HCOOH* dissociation to CHOH* + O* on CO/Ru(0001) with 5.9 CO species/nm², 1.02 nm² cell by rev-vdW-DF2 (remark: this method missed its lab check on clean surfaces' barriers) => forward activation barrier from the adsorbed reactant 0.96 eV, ΔE_a,app (covered − clean), with gas-phase reference states 0.17 eV
reaction Mo((CH3)3CN)Cl* → MoCl* + (CH3)3CN* on Mo(110) by optB88-vdW//rev-vdW-DF2 (remark: the same calculation in rev-vdW-DF2 missed its lab check; the saddle is mainly another motion than the bond's breaking) => forward activation barrier from the adsorbed reactant 0.59 eV